Computed values

BaRhSbO6 (space group P312, #149) was studied in HISS, where its atomic volume equals 15.1 Å³ per atom.
Within r²SCAN, In4Ga2As3Sb3 (space group P3m1) (-1% uniaxial strain along [1-100]) (remark: without LO-TO splitting) is found to have an ω_max(Γ) of 246 1/cm.